First-principles data

PtNiGe2 in Pmc21, +1% uniaxial strain along [100] by RPBE → DOS within ~0.2 eV of E_F 0.284 states/eV per atom
Hf2CN in R-3m, rhombohedral, -1% biaxial strain in the (0001) plane by PBE → DOS within ~0.2 eV of E_F 0.216 states/eV per atom, Fermi velocity averaged over the Fermi surface 9.238 10⁵ m/s
SnTeSe, sheet by PBEsol → E_form -0.2 eV per atom
Pb4Sb2O in I4/mmm, tetragonal by LAK (remark: doubtful: it includes the strain energy of another functional's geometry) → E_form -0.3 eV per atom
NaSb2NbO6 in P4mm, tetragonal by PBE+D3(BJ) → mean atomic volume 14 Å³/atom
cubic strontium molybdate(IV) in Pm-3m, cubic by PBE+SOC → calculated energy gap 0.0 eV
InScYN3 in I4mm, tetragonal by PBEsol → mean atomic volume 13 Å³/atom
InGa2AlAs4 in Cm, +0.75% uniaxial strain along [001] by TASK → directionally averaged hole effective mass (harmonic mean) 0.193 mₑ